SCAN predicts that CTaTiV (space group No. 160) (remark: doubtful: it includes the strain energy of another functional's geometry) has a formation energy of -0.3 eV per atom.